DFT results

With DFT (PBE), we obtain for ReO3-type AlF$_3$ (uniaxial strain ε = +3% along [001]) (remark: without LO-TO splitting) a highest zone-center phonon frequency of 638 cm-1. Calculations on LaLiGeP$_2$ in Pmmm, #47 with SevenNet-0 (machine-learned potential) yield a shear modulus (Hill average) of 14.41 GPa and a Young's modulus (Hill average) of 39.93 GPa.